Computed values

When one H substituting for O in amorphous SnO2 is calculated with DD-PBE0 (remark: a learned potential made the glass; not checked against measurements; leaves out levels buried in the valence band; some of its traps are shallow in r2SCAN, and may ionise in a larger cell), the standard deviation over sites of the occupied Kohn-Sham defect level, charge -1 is 0.49 eV.
When oxygen vacancy in 3:1:2 amorphous In-Sn-Zn oxide (In:Sn:Zn cation ratio) is calculated with HSE06 (relaxed in HSE06) (remark: a learned potential made the glass; probably too shallow; leaves out levels buried in the valence band; some of its traps are shallow in r2SCAN, and may ionise in a larger cell), the standard deviation over sites of the occupied Kohn-Sham defect level, charge 0 is 0.34 eV.
We ran HSE06 (relaxed in HSE06) on single hydrogen atom at an oxygen vacancy site in amorphous In-Hf-Zn oxide, cation ratio In:Hf:Zn = 3:1:2 (remark: a learned potential made the glass; not checked against measurements; leaves out levels buried in the valence band; some of its traps are shallow in r2SCAN, and may ionise in a larger cell) and found that its standard deviation over sites of the occupied Kohn-Sham defect level, charge -1 is 0.38 eV.
We ran r²SCAN on single hydrogen atom at an oxygen vacancy site in amorphous Ga-Sn-Zn oxide, cation ratio Ga:Sn:Zn = 1:2:4 (remark: a learned potential made the glass; not checked against measurements; leaves out levels buried in the valence band; some of its traps are shallow in r2SCAN, and may ionise in a larger cell) and found that its standard deviation over sites of the occupied Kohn-Sham defect level, charge -1 is 0.22 eV.
We ran HSE06 on interstitial H in amorphous In-W oxide (In:W = 14:1) (remark: a learned potential made the glass; not checked against measurements; leaves out levels buried in the valence band; some of its traps are shallow in r2SCAN, and may ionise in a larger cell) and found that its spread (standard deviation) across sites of the occupied Kohn–Sham defect state for a hydroxyl next to two trapped electrons, charge state -1 is 0.35 eV.
When an O vacancy capturing one H in amorphous In-Sn-O (In:Sn = 9:1) is calculated with HISS (remark: a learned potential made the glass; not checked against measurements; leaves out levels buried in the valence band; some of its traps are shallow in r2SCAN, and may ionise in a larger cell), the standard deviation over sites of the occupied Kohn-Sham defect level, charge -1 is 0.34 eV.